DFT results

| Formula | Functional | Remark | Result |
|---|---|---|---|
| film of bcc Na(110) on tetragonal Mo₅Ge₃(101), fit 2 | r²SCAN+rVV10 | - | W_sep 1.39 J/m2; shortest nearest-neighbour distance across the interface 2.87 angstrom; contact potential difference Φ(film) − Φ(substrate) -1.54 eV |
| Pnma NdBO3(101) on R-3c Al2O3(01-12) | r²SCAN+rVV10 | - | W_sep 1.88 J/m2; shortest nearest-neighbour distance across the interface 1.89 angstrom; interface dipole Δ -1.75 eV |
| film of rhombohedral ZnSnF₆(011̄2) on ferroelectric orthorhombic ZrO₂(210) | r²SCAN+rVV10 | - | W_sep 1.04 J/m2; shortest nearest-neighbour distance across the interface 1.95 angstrom; interface dipole Δ 1.72 eV |
| film of monoclinic Nb₂Se₃(101̄) on bcc W(100) | r²SCAN+rVV10 | - | W_sep 2.32 J/m2; shortest nearest-neighbour distance across the interface 2.45 angstrom; contact potential difference Φ(film) − Φ(substrate) 0.413 eV |
| R-3m Tl2O(0001) on F-43m TbNiSb(110) | r²SCAN+rVV10 | - | W_sep 0.960 J/m2; shortest nearest-neighbour distance across the interface 2.68 angstrom; interface dipole Δ 0.122 eV |
| film of tetragonal GeO₂(110) on orthorhombic YBO₃(100) | r²SCAN+rVV10 | - | W_sep 1.37 J/m2; shortest nearest-neighbour distance across the interface 1.90 angstrom; interface dipole Δ 2.61 eV |
| R-3m Bi2Se3(0001) on I4/mmm Ba2ZnN2(001) | r²SCAN+rVV10 | - | W_sep 0.764 J/m2; shortest nearest-neighbour distance across the interface 3.43 angstrom; interface dipole Δ 2.62 eV |
| P21/c XeF4(10-2) on Pnma MoO3(100) | r²SCAN+rVV10 | - | W_sep 0.158 J/m2; shortest nearest-neighbour distance across the interface 2.65 angstrom; interface dipole Δ -0.0257 eV |
| film of antifluorite K₂S(111) on hexagonal MoSe₂(0001), fit 2 | r²SCAN+rVV10 | - | W_sep 0.253 J/m2; shortest nearest-neighbour distance across the interface 3.29 angstrom; interface dipole Δ -1.44 eV |
| film of orthorhombic MoO₃(100) on tetragonal SnO(001), fit 2 | r²SCAN+rVV10 | - | W_sep 0.371 J/m2; shortest nearest-neighbour distance across the interface 1.98 angstrom; interface dipole Δ 2.55 eV |
| film of fcc Pd(111) on monoclinic HgCdO₂(100) | r²SCAN+rVV10 | this method failed a lab check: work of separation | W_sep 1.53 J/m2 |
| film of rhombohedral SrCN₂(011̄2) on rhombohedral BaTiO₃(112̄0) | r²SCAN+rVV10 | - | W_sep 1.35 J/m2; shortest nearest-neighbour distance across the interface 2.27 angstrom; interface dipole Δ -1.21 eV |
| film of L10 MnPt(110) on orthorhombic Na₃AgO₂(001) | r²SCAN+rVV10 | this method failed a lab check: work of separation | W_sep 1.21 J/m2 |
| film of hcp Tl(101̄0) on fcc Pt(100) | r²SCAN+rVV10 | - | W_sep 2.94 J/m2; shortest nearest-neighbour distance across the interface 2.75 angstrom; contact potential difference Φ(film) − Φ(substrate) -2.26 eV |
| Fddd RuAl2(001) on P63/mmc GaS(0001) | r²SCAN+rVV10 | - | W_sep 0.478 J/m2; shortest nearest-neighbour distance across the interface 2.43 angstrom; interface dipole Δ 0.121 eV |
| film of X₁-La₂SiO₅(010) on cubic CaTe(100) | r²SCAN+rVV10 | - | W_sep 0.625 J/m2; shortest nearest-neighbour distance across the interface 2.19 angstrom; interface dipole Δ -0.461 eV |